## YSc2In2N5 (C2/m)
DFT (PBEsol) results
calculated band-gap energy: 1.36 eV

## BN (P-6m2), sheet, 1 layer
DFT-LDA results
EA: 1.47 eV
experiment: BN (cubic, F-43m): electron affinity -0.3 eV

## YAlO₃ (yttrium orthoaluminate) (P3m1)
r2SCAN meta-GGA results
hole effective mass (harmonic mean over directions): 1.334 m_e

## Cd₅S₄Se (R3m), (11-20) face, 6.3 Å slab
DFT (PBE) results
IP: 5.85 eV